{"compound": "L12 PdPt3", "method": "PBE", "formation energy per atom [eV per atom]": -0.02}
{"compound": "Ta2PdS6", "system": "free-standing 2D crystal", "method": "SevenNet-0 (machine-learned potential)", "formation energy per atom [eV per atom]": -0.85}